First-principles data

crystal, space group, system, theory, result
Pd2GeSi, P21, -, r²SCAN+rVV10, formation energy -0.32 eV per atom
Mn₆IrPt, P6̄m2, "+1.5% equibiaxial strain in (0001), other strain components zero", DFT (PBE), mean distance to the nearest neighbour 2.451 Å; shortest distance from Ir to its first shell of neighbours 2.612 Å; longest distance from Ir to its first shell of neighbours 2.642 Å